According to DFT-LDA, AlCu2Ag [P4/mmm, No. 123] (remark: doubtful: it relaxed to a cell whose proportions differ from the given one's by over 8%) has a bulk modulus of 157 GPa.

Experimentally, unstrained Ga2O3 (β, C2/m) has a static permittivity of 9.57. According to r²SCAN, beta-Ga2O3 (-1% (001) biaxial strain) has a static dielectric constant of 10.8.

At the r²SCAN level, KSbTe2 [R-3m, No. 166] (remark: doubtful) shows a hole mass (harmonic mean over directions) of 1.005 m_e.

At the GW (G0W0@HSE06) level, ScRbO2 [I-42d, No. 122] (keeping the RbAlO2 lattice) shows a computed smallest direct gap of 6.616 eV.

At the HSE level, CuRuNbTa [P2/m, No. 10] shows a lowest optical phonon at the zone centre (negative if imaginary) of 111.4 cm⁻¹.

At the GGA-PBEsol level, PdRb2F3Br [Amm2, No. 38] (keeping the K2PdF3Br lattice) shows a mean distance to the nearest neighbour of 2.236 Å and a mean distance from the Rb site to its 6 nearest neighbours of 2.755 Å.

According to GGA-PBEsol, GaCuNiLa [R3m, No. 160] (remark: without LO-TO splitting) has a highest zone-center phonon frequency of 237 cm⁻¹.

At the GGA-PBEsol level, In3ZrHf2 [Cmmm, No. 65] (remark: without LO-TO splitting) shows a highest zone-center phonon frequency of 197 cm⁻¹.